compound & space group & system & method & remark & net spin moment [Bohr magnetons per atom] \\
\hline
GaMn & Pm-3m & - & r2SCAN meta-GGA & - & 1.7 \\
Cu$_2$MnPt & I4/mmm & - & vdW-DF-cx & - & 1.0 \\
Mn$_3$Si (trimanganese silicide) & Fm-3m & - & WC & doubtful & 0.3 \\
NiPt$_7$ & Fm-3m & biaxial ε$_∥$ = +2%, (001) plane & DFT (PBEsol) & doubtful & 0.2 \\
MoCl$_3$ (molybdenum trichloride) & R-3c & - & PBEsol+SOC & not the ground state & 0.7 \\
S$_8$SnTiV$_2$ & P2/m & - & r2SCAN+rVV10 & - & 0.2 \\
IrO$_4$Rb$_4$ & C2/m & - & r2SCAN meta-GGA & - & 0.3 \\
NdNi4Ag & F-43m & - & PBEsol+U & - & 0.5 \\
AgBaNaSe$_4$V & I-4 & - & TM & - & 0.1 \\
Y2ZnFe3 & R-3m & - & HSE06 hybrid DFT & - & 1.3 \\
CoCu$_2$GeSe$_4$ & I-42m & - & HSE12 & - & 0.0 \\
Ru6GeSi2 & P-62m & on the lattice of Pd6GeSi2 & HSE06 hybrid DFT & - & 0.3 \\
AgAl$_2$Co$_4$Cu & Cmmm & (001) plane strained biaxially by +4.5%, remaining dimensions unchanged & DFT (PBEsol) & - & 0.6 \\
CoGeTi & P6$_3$/mmc & lattice parameters set to MnCoGe values & WC & - & 0.0 \\
Ca$_4$Fe & Pm-3m & - & DFT-LDA & - & 0.3 \\
Ge2MnSe4 & R-3m & at 3 GPa & HSE06 hybrid DFT & - & 0.5 \\
F$_6$HgIn$_2$Mn & Fm-3m & - & HSE06 hybrid DFT & - & 0.3 \\
Ni3Au3Ag2 & Fmm2 & - & DFT-LDA & doubtful & 0.1 \\
Ag$_2$AuTi & I4/mmm & - & HSE06 hybrid DFT & doubtful: it relaxed to a cell whose proportions differ from the given one's by over 8% & 0.4 \\
Fe$_3$Ga & Immm & uniaxially strained by +1% along [010] & LDA (VWN) & - & 1.7 \\
CsNaCrCl6 & P312 & on the lattice of CsNaMoCl6 & r2SCAN+rVV10 & - & 0.2 \\
PdPt5Fe2 & I4/mmm & - & r2SCAN+rVV10 & not the ground state & 1.2 \\
CeRbS$_2$ & R-3m & - & BEEF-vdW & - & 0.2 \\
layered perovskite O$_4$Sr$_2$V & - & (001) plane strained biaxially by +3%, remaining dimensions unchanged & DFT-LDA & - & 0.1 \\